DFT results

At the DFT (r2SCAN) level, HfW<sub>2</sub> (No. 227) (on the lattice of HfV2) shows a mean distance to the closest neighbouring atom of 2.726 Å and a mean distance between the tungsten site and the 6 closest atoms of 2.577 Å.
According to DFT (PBE), Pd3Ni5Si8 (Pm) (+3% biaxial strain in the (010) plane, other dimensions held) has a mean distance to the closest neighbouring atom of 2.371 Å, a shortest Si–neighbor distance in the first coordination shell of 2.319 Å and a first-shell Si bond distance (max.) of 2.777 Å.
According to DFT (PBE), aluminium antimonide (on the lattice of GaSb) has a mean distance to the closest neighbouring atom of 2.692 Å and a mean distance between the aluminum site and the 4 closest atoms of 2.692 Å.
At the DFT (PBEsol) level, BaCdAsF (P4/nmm) (on the lattice of BaCdSbF) shows a mean distance to the closest neighbouring atom of 2.759 Å and a mean distance between the arsenic site and the 4 closest atoms of 2.816 Å.
According to DFT (PBE), Al<sub>5</sub>NP<sub>2</sub>As<sub>2</sub> (No. 160) (on the lattice of Ga5NP2As2) has a mean distance to the closest neighbouring atom of 2.279 Å and a d<sub>avg</sub> (Al site to first-shell neighbours) of 2.349 Å.
At the DFT (PBEsol) level, Sb<sub>2</sub>GeO<sub>5</sub> (No. 36) (+2.25% shear strain between [100] and [001]) shows a mean distance to the closest neighbouring atom of 1.890 Å, a shortest O–neighbor distance in the first coordination shell of 1.762 Å and a first-shell O bond distance (max.) of 2.377 Å.
According to rev-vdW-DF2, Sn<sub>2</sub>SeTe<sub>3</sub> (No. 187) (on the lattice of Mo2SeTe3) has a mean distance to the closest neighbouring atom of 2.949 Å and a mean distance between the tin site and the 6 closest atoms of 2.988 Å.
According to DFT (PBE), NbCrC (No. 156) (on the lattice of NbVC) has a mean distance to the closest neighbouring atom of 2.066 Å and a mean distance between the chromium site and the 3 closest atoms of 2.000 Å.
At the DFT (PBEsol) level, InScN<sub>2</sub> (No. 156) (on the lattice of InGaN2) shows a mean distance to the closest neighbouring atom of 2.042 Å and a mean distance between the scandium site and the 4 closest atoms of 2.029 Å.
According to DFT (PBE), α-lithium aluminium oxide (+2% biaxial strain in the (0001) plane, other dimensions held) has a mean distance to the closest neighbouring atom of 2.002 Å, a shortest Al–neighbor distance in the first coordination shell of 1.951 Å and a first-shell Al bond distance (max.) of 1.951 Å.
According to DFT (PBEsol), Ga<sub>2</sub>AlN<sub>3</sub> (No. 8) (+4.5% biaxial strain in the (100) plane, other dimensions held) has a mean distance to the closest neighbouring atom of 1.967 Å, a shortest Ga–neighbor distance in the first coordination shell of 1.988 Å and a first-shell Ga bond distance (max.) of 2.018 Å.
At the DFT-LDA level, ScInAl2As4 (P3m1) (+1.5% biaxial strain in the (0001) plane, other dimensions held) shows a mean distance to the closest neighbouring atom of 2.521 Å, a shortest As–neighbor distance in the first coordination shell of 2.452 Å and a first-shell As bond distance (max.) of 2.648 Å.
At the DFT (PBEsol) level, WTeMoO<sub>9</sub> (No. 156) (+1.5% shear strain between [0001] and [1-100]) shows a mean distance to the closest neighbouring atom of 1.863 Å, a shortest W–neighbor distance in the first coordination shell of 1.864 Å and a first-shell W bond distance (max.) of 1.954 Å.
At the DFT (r2SCAN) level, Hf<sub>3</sub>ZrO<sub>8</sub> (No. 1) (+1.5% shear strain between [010] and [001]) shows a mean distance to the closest neighbouring atom of 2.070 Å, a shortest O–neighbor distance in the first coordination shell of 2.030 Å and a first-shell O bond distance (max.) of 2.276 Å.
At the DFT (PBEsol) level, FeCoB<sub>2</sub> (No. 11) (+2.4% biaxial strain in the (010) plane, other dimensions held) shows a mean distance to the closest neighbouring atom of 1.992 Å, a shortest Fe–neighbor distance in the first coordination shell of 2.123 Å and a first-shell Fe bond distance (max.) of 2.148 Å.
At the rev-vdW-DF2 level, Ge<sub>8</sub>SSe<sub>4</sub>Te<sub>3</sub> (No. 6) (+4.5% uniaxial strain along [010], other dimensions held) shows a mean distance to the closest neighbouring atom of 2.609 Å, a shortest Ge–neighbor distance in the first coordination shell of 2.406 Å and a first-shell Ge bond distance (max.) of 3.216 Å.
According to DFT (PBE), YSc<sub>2</sub>GaN<sub>4</sub> (No. 119) (on the lattice of YSc2InN4) has a mean distance to the closest neighbouring atom of 2.291 Å and a mean distance between the gallium site and the 6 closest atoms of 2.352 Å.
According to rev-vdW-DF2, WVSeTe<sub>3</sub> (No. 156) (on the lattice of WMoSeTe3) has a mean distance to the closest neighbouring atom of 2.650 Å and a mean distance between the vanadium site and the 6 closest atoms of 2.607 Å.
According to PBE+D3(BJ), silver monoiodide-IV (+3% biaxial strain in the (001) plane, other dimensions held) has a mean distance to the closest neighbouring atom of 2.906 Å, a shortest I–neighbor distance in the first coordination shell of 2.906 Å and a first-shell I bond distance (max.) of 2.906 Å.
At the DFT (r2SCAN) level, KSnP (No. 186) (on the lattice of KSnAs) shows a mean distance to the closest neighbouring atom of 2.885 Å and a mean distance between the phosphorus site and the 3 closest atoms of 2.690 Å.
At the DFT (PBE) level, ZrTiNb<sub>2</sub>N<sub>4</sub> (No. 12) (+2% uniaxial strain along [100], other dimensions held) shows a mean distance to the closest neighbouring atom of 2.184 Å, a shortest Ti–neighbor distance in the first coordination shell of 2.158 Å and a first-shell Ti bond distance (max.) of 2.233 Å.
According to DFT (PBEsol), InGaSb<sub>2</sub> (No. 21) (+1.5% shear strain between [010] and [100]) has a mean distance to the closest neighbouring atom of 2.875 Å, a shortest Ga–neighbor distance in the first coordination shell of 2.839 Å and a first-shell Ga bond distance (max.) of 3.167 Å.
At the DFT (PBEsol) level, zinc telluride (No. 63) (on the lattice of FeTe) shows a mean distance to the closest neighbouring atom of 2.573 Å and a mean distance between the zinc site and the 8 closest atoms of 2.587 Å.
At the DFT (PBEsol) level, Hf<sub>2</sub>ZrNbO<sub>8</sub> (No. 25) (+1.6% biaxial strain in the (001) plane, other dimensions held) shows a mean distance to the closest neighbouring atom of 2.068 Å, a shortest Nb–neighbor distance in the first coordination shell of 2.044 Å and a first-shell Nb bond distance (max.) of 2.045 Å.